Calculated properties

Within PBEsol, lithium tetraselenophosphate (I-42m) is found to have a hole effective mass m_h* harmonically averaged over directions of 0.915 m_0, a G_VRH of 8.30 GPa, a VRH Young's modulus of 22.71 GPa, an elastic stiffness c11 of 40.98 GPa and an elastic stiffness c12 of 23.12 GPa. Within r2SCAN, Pb2Hg2SSe3 (Cm) (remark: doubtful: it relaxed to a cell whose proportions differ from the given one's by over 8%) is found to have a mean atomic volume of 27.5 Å^3/atom. Within TASK, NaCaIrH6 (P4/nmm) is found to have a computed bandgap of 4.54 eV. TiS (P-6m2) (+2.4% biaxial strain in the (11-20) plane, other dimensions held) was studied in r2SCAN, where its ⟨d_NN⟩ equals 2.516 angstrom, its minimum distance from Ti to its nearest neighbors equals 2.516 angstrom and its longest Ti bond length in the first coordination shell equals 2.532 angstrom. NbAl6 (C2/m) (+1.6% uniaxial strain along [001]) was studied in r2SCAN, where its length of lattice vector a equals 9.516 angstrom, its cell parameter along the b axis equals 2.835 angstrom, its cell length c equals 8.695 angstrom, its ρ_calc equals 3.666 g/cm3, its ⟨d_NN⟩ equals 2.769 angstrom and its minimum distance from Nb to its nearest neighbors equals 2.821 angstrom. Ca4 S5 Zn1 (R-3m) was studied in PET-MAD-S 1.6 (machine-learned potential), where its mean atomic volume equals 21.7 Å^3/atom. Within HSE06, Cd2ZnO2Cl2 (C2/m) is found to have a computed minimum direct energy gap of 3.152 eV. Al3 Fe4 Mn1 (P4/mmm) (uniaxial [001] strain of -1%) was studied in PBEsol, where its mean atomic volume equals 11.1 Å^3/atom. Nb2GaC (R3m) was studied in r2SCAN+SOC, where its computed bandgap equals 0.00 eV. Within PBEsol, B8 Cr1 W1 (Pmn2_1) (at 12 gigapascals) is found to have a mean density of states in a window of roughly ±0.4 eV centred on E_F of 0.108 states/eV per atom. Ir1 Mo1 Si1 (Pnma) was studied in r2SCAN, where its ρ_calc equals 12.41 g/cm3, its ⟨d_NN⟩ equals 2.400 angstrom, its length of lattice vector a equals 6.182 angstrom, its cell parameter along the b axis equals 3.868 angstrom, its cell length c equals 7.079 angstrom and its average distance from the Ir site to its 4 nearest neighbors equals 2.393 angstrom. C4H12AuN2O6 (C2/c) was studied in TM (remark: doubtful: it includes the strain energy of another functional's geometry), where its formation energy equals -0.56 eV/atom. Ag3 Se4 V1 (Imm2) was studied in PBEsol, where its mean atomic volume equals 24.3 Å^3/atom. Within r2SCAN, ordered PbMg0.5Zn0.5Se2 (Pm) (with the lattice vectors of Pb2CdZnSe4) is found to have a ⟨d_NN⟩ of 2.589 angstrom and an average distance from the Mg site to its 4 nearest neighbors of 2.579 angstrom. C1 Ge1 Sn1 (Imma) was studied in r2SCAN+SOC (remark: doubtful: it includes the strain energy of another functional's geometry), where its relative energy E_rel (reference: I41md ordering) equals -194.3 meV atom⁻¹. Within rev-vdW-DF2, Ag1 O5 Se2 (C2/c) ((001) plane strained biaxially by -4.5%, remaining dimensions unchanged) is found to have a strain energy per atom of 18.34 meV atom⁻¹ and an average in-plane stress (tensile positive) of -4.726 GPa. ordered Hf0.5Zr0.5TiMnRu (P-4m2) was studied in SevenNet-l3i5 (machine-learned potential), where its mean atomic volume equals 15.5 Å^3/atom. NbF5 (P4/n) (at 4.5 GPa) was studied in r2SCAN+D3(BJ) (remark: doubtful), where its hole effective mass m_h* harmonically averaged over directions equals 5.119 m_0. Within PET-OMat-S (machine-learned potential), Au2Cu2SnBi (Cmcm) is found to have a formation energy of -0.05 eV/atom. Within HSE06, Co5 Mo1 (Cmmm) (remark: doubtful: it relaxed to a cell whose proportions differ from the given one's by over 8%) is found to have a mean atomic volume of 12.5 Å^3/atom. Within r2SCAN+rVV10, C2H6Cl5TaTe (Cmc2_1) is found to have a computed minimum direct energy gap of 2.040 eV. C17H15NO4 (P1) (biaxial ε_∥ = -2%, (001) plane) was studied in HSE06+D3(BJ), where its computed bandgap equals 3.37 eV. Cr1 Cs1 O8 S2 (P-3) was studied in PBEsol+U, where its highest spin moment of any atom equals 2.891 Bohr magnetons. Within TM, Sn1 Zr1 (Cmcm) is found to have a mean density of states in a window of roughly ±0.2 eV centred on E_F of 0.503 states/eV per atom and an average band velocity magnitude at E_F of 3.455 10⁵ m/s. Within r2SCAN+D3(BJ), C4H6I2N2Zn (Cmcm) (at 8 gigapascals) (remark: doubtful: two programs disagree under rVV10) is found to have an average electron effective mass of 1.11 m_0. ditungsten carbide (P-31m) (biaxial ε_∥ = +2%, (11-20) plane) was studied in r2SCAN, where its strain along the (11-20) plane normal equals -1.670 %. S2 Se4 Ti1 Zr2 (P3m1) ((0001) plane strained biaxially by +2%, remaining dimensions unchanged) was studied in r2SCAN+D3(BJ)-ATM, where its strain energy per atom equals 8.394 meV atom⁻¹ and its average in-plane stress (tensile positive) equals 2.788 GPa. In3 Mg2 (R-3m) (biaxial ε_∥ = -4.5%, (11-20) plane) was studied in r2SCAN, where its mean atomic volume equals 23.1 Å^3/atom. Within r2SCAN, Co1 Mo1 Ni2 Si5 (Imm2) is found to have a longest Co bond length in the first coordination shell of 2.390 angstrom. Within PBEsol, Al8 Pb1 (I4/mmm) is found to have a mean atomic volume of 18.1 Å^3/atom. Within LDA, Ir4 Ni1 Rh5 (P4/mmm) is found to have a mean density of states in a window of roughly ±0.2 eV centred on E_F of 1.261 states/eV per atom. ordered PbMg0.5Zn0.5S2 (Pmm2) was studied in PBEsol, where its mean atomic volume equals 21.3 Å^3/atom.